DFT results

* Sn2GeSiO8 (I-4, No. 82): PBEsol mean atomic volume 10.1 Å³/atom
* TaReS2Se2 (P3m1): rev-vdW-DF2 mean atomic volume 19.7 Å³/atom